Calculated properties

r2SCAN+rVV10 shifted to the HSE06 gap predicts that C9H9BrCuN5 (P-1, no. 2) has a long-wavelength refractive index of 1.83, a clamped-ion dielectric permittivity ε(∞) of 3.34, a n(589 nm) of 1.88, a zero-frequency electronic birefringence Δn(0) of 0.408, a birefringence at a wavelength of 589 nm of 0.462 and a ν_d of 22. r2SCAN+rVV10 gives La6Sb3As2P (C2/m, no. 12) a solar absorptivity of the opaque material of 63 %, a visible light transmittance of a 10 nm film of 46 %, a width of the photon-energy range with hyperbolic dispersion of 0.00 eV and an absorptive part ε_2 of the interband dielectric function averaged from 800 to 2500 nm of 11.